Simulation summary

Compound  Space group  System  Method  Remark  Highest spin magnetic moment among all atomic sites [Bohr magnetons]
(11-20)-oriented KRuTeO6 surface  P312, #149  5.2 Å film  DFT (PBEsol)  not the ground state  0.403
strontium aluminum niobate  Fm-3m, #225  Ge-on-Al substitution (GeAl), 1 in 4  HLE17  -  0.237
(110)-oriented LiTiSi2O6 clinopyroxene surface  C2/c, #15  12.6 Å film  r2SCAN meta-GGA  -  0.728
MnGeCl4  C2/m  sheet, 1 layer  HSE06 hybrid DFT  -  4.614
(10-10)-oriented PdNiF6 surface  R-3, #148  7.1 Å film  DFT (PBEsol)  -  1.672
Cs2MnF5  P4/mmm, #123  -  r2SCAN meta-GGA  not the ground state  3.440
ferrous fluoride  -  (001)-oriented film, about 10 Å thick, with Br for the outermost F  DFT-LDA  -  3.676
SrNiF4  -  (010)-oriented film, about 7 Å thick (on the ordered crystal's own axes)  BEEF-vdW  not the ground state  1.698